Simulation summary

- AgAlSeS (I212121): r2SCAN calculated min. direct gap 2.161 eV
- SbVSe₄ (P6̄m2), uniaxially strained by -0.5% along [112̄0]: PBE+D3(BJ) net magnetization 0.15 Bohr magnetons per atom
- CrPS₄, 2D slab: rVV10 net magnetization 0.50 Bohr magnetons per atom
- Nb₄SSe₇ (P3m1): r2SCAN (remark: doubtful: it includes the strain energy of another functional's geometry) ΔHf -1.00 eV/atom
- MnTe (Cmc2₁), +1.5% [010] uniaxial strain, lateral dimensions fixed: HSEsol net magnetization 0.00 Bohr magnetons per atom
- TiTaC₂ (R3m), (0001) in-plane biaxial strain of +2%: PET-MAD-S 1.6 (machine-learned potential) E_strain 11.33 meV/atom, mean biaxial stress (tension positive) 6.512 GPa
- Ru2Ni (C2/m), -1% biaxial strain in the (001) plane: MACE-MPA-0 (machine-learned potential) E_strain 3.948 meV/atom, mean biaxial stress (tension positive) -4.995 GPa
- ScInAlN₃ (P3m1), (0001) in-plane biaxial strain of +1%, no out-of-plane cell relaxation: PBEsol mean nearest-neighbour distance 2.186 Å, minimum first-shell distance around N 2.124 Å, maximum first-shell bond length around nitrogen 2.323 Å